At the RPBE ΔSCF on r2SCAN+rVV10 geometries level, a Cl atom (in C2H6ClSi; bonded to Si, and to Ni of the surface) of reacted SiMe2Cl2 (split into C2H6ClSi (on Ni and Si) and Cl (on Si)) on clean NiSi(010) (Pnma setting, b the shortest axis) (coverage 0.89 per nm²) (remark: not checked against measurements; the thin slab distorts; the surface is metastable, as it has a lower form; other products may be lower) shows a core-level Cl 2p3/2 binding-energy shift (relative to Cl bonded to Si in gaseous SiMe2Cl2, after adding the adsorbate-free surface's work function) of -1.80 eV.

According to r2SCAN+rVV10, the reaction O-H* + Mo(NMe2)4 → O-Mo(NMe2)3* + HNMe2 (Mo(NMe2)4 = tetrakis(dimethylamido)molybdenum) on amorphous Al2O3 with 7.2 OH per nm² (1.11 nm² cell) (remark: one patch of a glass that a learned potential made; the slab has a lower form) has a length of the new Mo-O bond in the product of 1.92 angstrom.